First-principles data

ωB97M-V/SMD//B3LYP-D4 predicts that the intermediate in the aqueous cleavage of the Si-H bond of SiH(SiH3)2-H (a cluster model of silicon) by HF2⁻ (no further explicit waters, etchant at 1 mol/L, associative path; at this point: adduct) has a Si-H Wiberg bond order (bond to the leaving group) of 0.53, an intrinsic atomic orbital charge on the central Si of 0.56 e, an intrinsic atomic orbital charge on the leaving H of -0.31 e and a Si-F Wiberg bond order (new bond) of 0.38. r2SCAN + defect scattering theory predicts that the point defect Ge(Zr) in ZrSi₂ (Cmcm, No. 63) (remark: not checked against measurements) has a residual resistivity in the dilute limit (averaged over directions) of 20.4 μΩ cm per at.%, a residual resistivity in the dilute limit (along a) of 14.6 μΩ cm per at.%, a residual resistivity in the dilute limit (along b) of 33.1 μΩ cm per at.% and a residual resistivity in the dilute limit (along c) of 13.5 μΩ cm per at.%. scalar-relativistic r2SCAN predicts that an isolated pair of neutral Cr and Pd atoms (lowest electronic state found, positive if the Pd end is positive) has a dipole moment (0.6 Å apart) of -2.63 D, a dipole moment (0.7 Å apart) of -2.06 D, a dipole moment (0.8 Å apart) of -2.02 D, a dipole moment (0.9 Å apart) of -2.11 D, a dipole moment (1 Å apart) of -2.04 D and a dipole moment (1.1 Å apart) of -1.90 D. B3LYP-D4/C-PCM with 12 explicit outer waters predicts that the aqueous species VO₂(C₂H₄O₂)(H₂O)₃⁺ (octahedral, singlet, ligand bound by 1 carboxyl O, protonated at carboxyl O; ligand, in any protonation state: acetate) has a mean bond length from V to the ligand's carboxyl O of 2.583 Å, a mean bond length from V to oxo of 1.620 Å, a mean bond length from V to water of 2.028 Å, a number of hydrogen bonds donated to the outer waters of 6 and a number of hydrogen bonds accepted from the outer waters of 3.